First-principles data

Q: What does HSE06 hybrid DFT give for Tl₂Ni(H₂P₂O₇)₂·2H₂O (P1̄)?
A: The computed direct band gap is 5.93 eV and the computed band gap with SOC is 5.64 eV.

Q: What does r2SCAN+U give for NaSrFeF₆ (P2₁2₁2₁)?
A: The ⟨V_Bader⟩(Na) is 8.2 Å3, the ⟨V_Bader⟩(Sr) is 17.2 Å3, the ⟨V_Bader⟩(Fe) is 7.2 Å3 and the ⟨V_Bader⟩(F) is 16.0 Å3.